Computed values

Crystal; Space group; Case; Method; Specific surface energy [J/m^2]
hexagonal TaFeB (tantalum iron boride); #189; (20-21) slab; DFT-r2SCAN; 3.39
WCo3; P-6m2; (21-30) surface; DFT-r2SCAN; 2.22
orthorhombic ScCrC2 (scandium chromium carbide); #59; (001) slab; DFT-r2SCAN; 2.14
tetragonal In3SbSe2; #139; (001) slab; r2SCAN+rVV10; 0.48
tetragonal RbAu3In4 intermetallic; #123; (113) slab; DFT-r2SCAN; 0.48
Ge2Te3; P-3m1; (01-11) surface; r2SCAN+rVV10; 0.34
orthorhombic Sn3Te2Se; #62; (100) slab; r2SCAN+rVV10; 0.25
orthorhombic ordered Sr0.5Ca0.5F2; #36; (041) slab; r2SCAN+rVV10; 0.47